Computed values

an adlayer of atomic C on Co/Si-terminated CoSi(100) (1.17 nm² cell) was studied in rev-vdW-DF2 (remark: not checked against measurements; the surface itself rearranges), where its mean formation energy per adsorbate (0.9 per nm², against CH4(g) and H2(g)) equals 2.56 eV, its mean formation energy per adsorbate (3.4 per nm², against CH4(g) and H2(g)) equals 2.55 eV, its mean formation energy per adsorbate (5.1 per nm², against CH4(g) and H2(g)) equals 2.55 eV, its mean formation energy per adsorbate (6.8 per nm², against CH4(g) and H2(g)) equals 2.55 eV and its mean formation energy per adsorbate (8.5 per nm², against CH4(g) and H2(g)) equals 2.60 eV. tellurium-doped HfO2, monoclinic P21/c polymorph, 3.12% cation-site doping (stress-free, Hf31TeO64 SQS supercell, one configuration) was studied in DFT-LDA (remark: not checked against measurements), where its shortest edge of the pseudocubic cell equals 5.061 Å, its middle edge of the pseudocubic cell equals 5.144 Å and its longest edge of the pseudocubic cell equals 5.233 Å. Within HSE06 hybrid DFT, the B–vacancy complex (B_Si–V_C) in 4H-SiC (4H polytype, charge 0, spin 1/2, on the hexagonal site of C and the quasi-cubic site of Si, about Cs symmetry, nucleus: Si with 3 C at 1.88 Å, with the most spin) (remark: the isotropic part lacks core polarization) is found to have a principal ²⁹Si hyperfine value (smallest in size) of -346 MHz, a principal ²⁹Si hyperfine value (middle in size) of -347 MHz and a principal ²⁹Si hyperfine value (largest in size) of -500 MHz. Within r2SCAN+rVV10, one triplet O2 molecule in amorphous Si2N2O (at one cell's lowest site, centred 2.58 Å from the nearest atom of the undisturbed glass, closest contact O to O 2.54 Å) (remark: not checked against measurements; a learned potential made the glass; the search can miss sites where the gas takes an electron or reacts) is found to have a solution energy (from the free gas, negative if bound) of -0.03 eV and a zero-point correction to the solution energy of 0.04 eV. Within DD-PBE0 on HSE06 geometries, Zn substituting for Al (Zn_Al) in α-Al2O3 (charge 0, spin 1/2, about C1 symmetry, nucleus: O with 3 Al at 1.83 to 1.94 Å and 1 Zn at 2.12 Å, 2.6 Å from the atom with the most spin) is found to have an isotropic ¹⁷O hyperfine coupling a of -0.88 MHz, an axial ¹⁷O hyperfine coupling b (A∥ = a + 2b) of -6.46 MHz, a quadrupole coupling eQVzz/h of ¹⁷O of 1.84 MHz and a net spin on the atom (in its Voronoi cell) of 0.034 electrons. A Zn atom (neighbours O at 1.86, 1.95, 1.98 and 2.19 Å; nearest metal Zn at 2.85 Å) in amorphous indium gallium zinc oxide with an atomic ratio of In:Ga:Zn = 3:1:2 (pristine, quenched model 7) was studied in HSE06 ΔSCF on r2SCAN geometries (remark: not checked against measurements; a learned potential made the glass), where its core-level Zn 2p binding-energy shift (relative to its element's mean in the defect-free film) equals -0.13 eV. The metal atom (of those within 4 Å) whose 1s level changes most at interstitial H (charge +1) in amorphous indium gallium zinc oxide with an atomic ratio of In:Ga:Zn = 2:3:1 was studied in HSE06 on r2SCAN geometries (remark: such values missed their lab check; a learned potential made the glass), where its size of the quadrupole coupling C_Q of ⁷¹Ga (mean over 5 sites where that is Ga) equals 18.9 MHz, its size of the quadrupole coupling C_Q of ⁷¹Ga (lowest of 5 sites where that is Ga) equals 8.5 MHz, its size of the quadrupole coupling C_Q of ⁷¹Ga (highest of 5 sites where that is Ga) equals 26.3 MHz and its scatter (1σ) of the size of the quadrupole coupling C_Q of ⁷¹Ga (over 5 sites where that is Ga) equals 7.7 MHz. gaseous GeCl4(PMe3) (name: tetrachloro(trimethylphosphine)germanium) was studied in ωB97X-D3(BJ), where its largest Cl-Ge-P angle equals 180 degrees. CH3Cl on Ir(111) was studied in rev-vdW-DF2, where its shortest bond from adsorbate Cl to surface Ir equals 2.49 Å, its longest C-H bond length within the adsorbate equals 1.10 Å and its C-Cl bond length within the adsorbate equals 1.81 Å. wurtzite GaN with Sr on 25% of the cation sites and Zr on 25% of the cation sites (stress-free, one quasi-random Ga24Sr12Zr12N48 cell, single domain) was studied in r2SCAN+rVV10 (remark: not checked against measurements), where its piezoelectric constant e33 equals 1.61 C/m², its piezoelectric constant e31 equals -0.27 C/m², its piezoelectric constant e15 equals -0.35 C/m² and its piezoelectric constant e31,f of a clamped film equals -1.25 C/m². Within HISS, a +2 charged peroxide defect (self-trapped holes) in amorphous InGaZnO4 with a low density of 5.53 g cm⁻³ (residing within a few Å of an O atom with states at the top of the valence band, original first shell: Ga at 1.82 Å, Zn at 2.03 Å, In at 2.05 Å) (remark: a learned potential made the glass; not checked against measurements, and a related check on crystals missed; one site in one model) is found to have a transition level below conduction band (+2/0) of 2.08 eV and a transition level above valence band (+2/0) of 1.42 eV. Within RPBE//rev-vdW-DF2, the reaction CH3CH(CH3)NC(CH3)(O)NCH(CH3)CH3* → CH3CH(CH3)NC(CH3)O* + CH3CH(CH3)N* on Cu(111) is found to have an activation barrier from the adsorbed reactant of 0.26 eV.